First-principles data

According to PBEsol, ZnV2O4 (I41/amd) (+3% biaxial strain in the (001) plane) has a magnetic moment of 0.00 μB per atom.

At the LDA level, ZnFeSr$_{2}$O$_{6}$ (Fm$\bar{3}$m, No. 225) (under an applied pressure of 3 GPa) shows a magnetic moment of 0.40 μB per atom.